Calculated properties

crystal; symmetry; system; functional; remark; result
sinoite (disilicon dinitride oxide); -; defect pair of a nitrogen-on-oxygen antisite defect and an oxygen-on-nitrogen antisite defect, ground-state configuration in each charge state; DFT-r2SCAN; not checked against measurements; "(-2/0) transition level above the valence band 4.37 eV; pressure derivative of the (0/-2) level position above the valence-band maximum 12 meV/GPa; pressure derivative of the (0/-2) level depth below the conduction-band minimum 54 meV/GPa"
gallium- and chlorine-doped TiO2 anatase (1 Ga in place of titanium and 1 Cl in place of oxygen in 16 formula units); -; lowest-energy config. found, stress σ = 0, s.g. P1, ideal anatase axes a ≤ b; DFT (LDA); "the same calculation in r2SCAN+rVV10 missed its lab check; the cell is polar, so this may be a frozen ferroelectric's response"; "fractional soft-mode contribution to ε_ion along a 0.35; fraction of the c-axis ionic permittivity due to the soft mode 0.12"
GaN (gallium nitride); P63mc; recoiling N atom, WZ, PKA coordinated by 4 Ga, 192 atoms, 0 K, [-0.37 1 -0.63 0.32] recoil, 20° to a PKA→bonded neighbor vector, impact parameter b = 0.7 Å for Ga 1.8 Å downrange, single run, E_PKA = 29.7 eV; r2SCAN molecular dynamics; -; "distance between the recoiling atom and its original site 2.78 fs into the recoil 0.55 Å; distance between the recoiling atom and its original site 3.92 fs into the recoil 0.74 Å; distance between the recoiling atom and its original site 5.11 fs into the recoil 0.91 Å; distance between the recoiling atom and its original site 8.22 fs into the recoil 1.11 Å; distance between the recoiling atom and its original site 12.12 fs into the recoil 1.36 Å; distance between the recoiling atom and its original site 17.91 fs into the recoil 1.90 Å"
hydroxylated α-cristobalite SiO2(101) (single silanols, 4.9 OH/nm²); -; band of the symmetric C-H stretch of CH3 bonded to Al (4 modes per cell) at the reacting site after the step O-SiMe3* + Al2Me6 → O-Al2Me5* + SiMe4 (earlier: SiMe3(NMe2) binds at O-H and loses NMe2 as HNMe2), cell covering 1.6 square nanometres; rev-vdW-DF2; the product may have lower forms; average length of the bonds undergoing the stretching vibration 1.105 Å
a free-standing (001) film of 10 cation layers cut from rutile (P42/mnm) GeO2; -; 2×2 cell, with 4 H2O taken up on each face per 78 Å² cell; one-shot HSE06 on r2SCAN+rVV10 orbitals and geometries; "this method missed its lab check; sensitive to the arrangement of H; the k-mesh can miss a band edge"; ionisation energy I from bulk E_v (mean of top and bottom faces) 7.27 eV
the gas-phase oxygen transfer Co(CO)2(NO) + N2O → CoO(CO)2(NO) + N2; -; -; PW6B95-D3(BJ) on a saddle from the learned potential OrbMol-v2; "not checked against measurements; DFT didn't confirm this saddle; spin-contaminated; a far lower saddle may exist"; E_el(TS) − E_el(separated reactants) for singlet step 1 of 2 179.6 kJ/mol
tetragonal (P42/nmc) HfO2 with Lu on 6.25% of the cation sites and compensating vacancies on 1.56% of the O sites; -; clamped to the polar phase's (111) plane at 0% biaxial strain, in its own lowest orientation, one quasi-random Hf30Lu2O63 cell; DFT-PBEsol; the same calculation in r2SCAN+rVV10 missed its lab check; energy referenced to the polar Pca21 film 42.4 meV per formula unit
N vacancy near the interface of SiO2 on the polar faces of GaN; -; 3.9 Å into the GaN from interface 1, the Ga face, (0001), of GaN against SiO2, total charge +1, reaction: the N vacancy + H2 → 2 H on its cations; HISS; "one path at one site in one model; the H2 is bound to the site; the products have a lower arrangement; not checked against measurements"; "E_a,rev 2.22 eV; total-energy change from initial to final state -2.10 eV"
baddeleyite-type hafnium oxide; -; defect pair of zirconium substituting for hafnium and the nitrogen interstitial, q = +3; DFT-r2SCAN; such values missed their lab check, which had only other elements; "Hf 4f binding energy shift relative to defect-free bulk in the initial-state approximation (single atom 3.3 Å from the defect centre) 0.75 eV; Hf 4f binding energy shift relative to defect-free bulk in the initial-state approximation (single atom 3.5 Å from the defect centre) 0.84 eV; Hf 4f binding energy shift relative to defect-free bulk in the initial-state approximation (single atom 3.6 Å from the defect centre) 0.47 eV; Hf 4f binding energy shift relative to defect-free bulk in the initial-state approximation (single atom 3.7 Å from the defect centre) 0.67 eV; Hf 4f binding energy shift relative to defect-free bulk in the initial-state approximation (single atom 3.8 Å from the defect centre) 0.49 eV"
pristine C54 TiSi2(001); -; "C atom (bonded to H, 2 C and Zr; one of 5 alike) of intact adsorbed ZrCp(NMe2)3, coverage 0.64 × 10¹⁴ cm⁻²"; r2SCAN+rVV10; "the thin slab distorts; the surface is metastable, as it has a lower form; at best metastable, as a reacted form is lower"; "d_C-H 1.08 Å; shortest C–C bond length 1.40 Å; max. C-C bond distance 1.42 Å; d_C-Zr 2.64 Å; vertical distance above the highest heavy atom of the adsorbate-free surface 5.1 Å"
ZnSe (zinc selenide); -; antimony substituting for selenium, 1E20 defects/cc, defect charge -1, free-carrier scattering off; PBEsol (partly with r2SCAN force constants) + T-matrix and Boltzmann transport; "the same calculation in r2SCAN missed its lab check on dopants that give free carriers; the defect's scattering is probably a little low; the change in the bonds probably reaches beyond the atoms calculated"; "κ_L (300 K, boundary MFP 20 nm) 3.45 W/(m·K); κ_L (300 K, boundary MFP 100 nm) 6.74 W/(m·K); κ_L (300 K, boundary MFP 1000 nm) 11.8 W/(m·K)"
gas-phase protolysis NiCp2 + PH3 → Ni(PH2)Cp + CpH; -; -; PBE0-D3(BJ)//ωB97X-D3(BJ); the same calculation in ωB97M-V missed its lab check on transition metals' reaction enthalpies; ΔH_r(T = 298 K) 108.5 kJ/mol
Ga2O3 in the amorphous state; -; O atom (bonded to 3 Ga at 1.84 to 2.07 Å), quenched sample no. 7, free of defects; r2SCAN with semicore states; "such values missed their lab check; a learned potential made the glass"; ¹⁷O quadrupolar coupling constant C_Q 5.53 MHz
amorphous Ga-Zn oxide (Ga:Zn = 1:1); -; "O atom (neighbours Ga at 1.85 Å (which has 4 O), Ga at 1.86 Å (4 O), Zn at 2.10 Å (3 O); 3.36 Å from the defect) at an O vacancy (charge 0; the missing O was bonded to 2 Ga and 1 Zn; nearest metals Ga at 1.6 Å, Zn at 1.7 Å, Ga at 2.8 Å, Zn at 3.0 Å and Ga at 3.2 Å), 1 eV broadening, energy scale calibrated to ZnO's measured peak"; LAK with a full core hole on r2SCAN geometries; "such values missed their lab check; a learned potential made the glass"; "E_onset (O K-edge, σ = 0.25 Mb) 532.11 eV; intensity-weighted mean energy of the O K-edge absorption (528–548 eV) 538.62 eV; O K-edge NEXAFS peak position (1st of 2) 534.2 eV; position of the 2nd of 2 oxygen K-edge absorption peaks 547.4 eV"
gas-phase protolysis Ti(CH3)2Cp2 + N2H4 → Ti(NH2NH)(CH3)Cp2 + CH4; -; -; transition-state theory with Eckart tunneling on ωB97M-V//ωB97X-D3(BJ); this method missed its lab check on rates; "log10 of the high-pressure-limit rate constant (cm³ molecule⁻¹ s⁻¹) at 100 °C -30.3; log10 of the high-pressure-limit rate constant (cm³ molecule⁻¹ s⁻¹) at 200 °C -27.3; log10 of the high-pressure-limit rate constant (cm³ molecule⁻¹ s⁻¹) at 300 °C -25.2; log10 of the high-pressure-limit rate constant (cm³ molecule⁻¹ s⁻¹) at 400 °C -23.6"
gaseous SeCl(OtBu); -; name: (tert-butoxo)chloroselenium; binary-encounter-Bethe (BEB) theory on Hartree-Fock orbitals with an ωB97M-V threshold; not checked against measurements; "Maxwellian-averaged ionization rate coefficient at an electron temperature of 2 eV 4.6e-16 m³/s; Maxwellian-averaged ionization rate coefficient at an electron temperature of 3 eV 3.5e-15 m³/s; Maxwellian-averaged ionization rate coefficient at an electron temperature of 5 eV 2.3e-14 m³/s; Maxwellian-averaged ionization rate coefficient at an electron temperature of 10 eV 1.2e-13 m³/s"
the first intermediate in the aqueous cleavage of the Si-Si bond of SiF3-SiH3 (a cluster model of silicon) by F⁻ with NH4⁺; -; "3 further explicit waters, etchant at 1 mol/L, its parts already together, associative path; at this point: adduct"; ωB97M-V/SMD//B3LYP-D4; -; "Wiberg bond order between the central Si and the leaving Si 0.90; intrinsic atomic orbital (IAO) charge on the Si center 1.68 e; leaving Si atom charge (IAO) 0.27 e"
wurtzite AlN; P63mc; B on Al's site next to Zr on Al's site, charge -1, spin 1, about Cs symmetry, nucleus: N with 1 B at 1.45 Å, 2 Al at 1.91 Å and 1 Zr at 2.13 Å, 2.13 Å from the atom with the most spin; DD-PBE0 on HSE06 geometries; "sensitive to the k-mesh; the sign means little, as η is near 1"; ¹⁴N quadrupole coupling constant e²qQ/h -0.68 MHz
amorphous In-Ga-Zn oxide (In:Ga:Zn = 10:1:1); -; O atom (bonded to 3 In at 2.13 to 2.15 Å), defect-free, quenched sample 5; LAK on r2SCAN geometries; "such values missed their lab check; a learned potential made the glass"; ¹⁷O quadrupolar coupling constant C_Q 4.21 MHz
W2C (ditungsten carbide); P-31m; lanthanum substituting for tungsten, chemical potentials bounded by the elemental phases or spontaneous vacancy formation, competing compounds not considered; RPBE on r2SCAN geometries; not checked against measurements; "solution energy of La under W-rich conditions, relative to bulk La 3.01 eV; solution energy of La under C-rich conditions, relative to bulk La 2.96 eV"
reaction Ir(C2H4)2(acac)* → Ir(C2H4)2* + acac* on Ir(211) precovered with 7.7 NH per nm²; -; 1.82 nm² cell, acac: acetylacetonate; harmonic transition-state theory on RPBE//rev-vdW-DF2; "the barrier may be far too high, as the path may not begin at the reactant's lowest pose; DFT didn't follow the whole path; may be too fast, as any rise to the separated fragments isn't counted"; decadic logarithm of the reactive sticking coefficient at 300 °C in the absence of blocking by the layer -32.3
cadmium-doped 4H-SiC (P6_3mc) containing 1.3×10²¹ cm⁻³ of substitutional Cd_Si (2.78% of that sublattice); -; ordered neutral h-site dopants, 4 C neighbors, undoped-host lattice (r2SCAN), site sym. 3m, w/o SOC; TASK on r2SCAN geometries; "not checked against measurements; another form is close in energy, and other methods may prefer it"; "mag. moment/dopant 1.97 μ_B; local magnetic moment of Cd 0.21 μ_B; magnetic moment on the atoms neighboring Cd 0.74 μ_B"
clean (111) surface of aluminum; -; "surface Al atom (bonded to 5 Al, and to C of the adsorbate; 0.4 Å above the adsorbate-free surface's top heavy atom) beside reacted Mo(CO)6 (split into C6MoO5 (on Al) and O (on Al)), coverage 0.91 × 10¹⁴ cm⁻²"; r2SCAN on r2SCAN+rVV10 geometries; other products may be lower; "Bader atomic charge q(Al) in the electronic ground state 0.95 e; Al Bader charge (core-hole state, incl. hole charge) -0.17 e"
Al3Hf; I4/mmm; free-standing 0.81 nm thick (101) film, D022 structure, 9 atomic layers, both faces Al-terminated and cut 0.90 Å above the next Al layer, 300 K, current along [010]; DFT-r2SCAN; "not checked against measurements; partly reconstructed from the ideal cut"; "conductance per unit width in the ballistic limit (Fermi energy shifted by -0.2 eV) 4.89 G₀/nm; conductance per unit width in the ballistic limit (Fermi energy shifted by -0.1 eV) 3.93 G₀/nm; conductance per unit width in the ballistic limit (Fermi energy shifted by +0.1 eV) 3.52 G₀/nm; conductance per unit width in the ballistic limit (Fermi energy shifted by +0.2 eV) 3.45 G₀/nm"